First-principles data

DFT-r2SCAN run on triclinic CsKTa2S6 (cesium potassium tantalum sulfide) in P1 finished: electronic permittivity = 4.72, lowest optical vibration = 27 cm⁻¹, highest vibration at Γ, with the longitudinal shift = 485 cm⁻¹, frequency of K in step with its own copies = 72 cm⁻¹
DFT-r2SCAN run on tetragonal PbLa2Se4 (lead lanthanum selenide) in I-42d finished: electronic permittivity = 9.71
DFT-r2SCAN run on monoclinic PdSeS in Cc finished: electronic permittivity = 19.32, lowest optical vibration at Γ = 107 cm⁻¹, highest vibration at Γ, with the longitudinal shift = 331 cm⁻¹, polar coupling factor 1/ε∞ − 1/ε0 = 0.0041
DFT-r2SCAN run on Ba2LaN2Cl in Pc finished: electronic permittivity = 5.76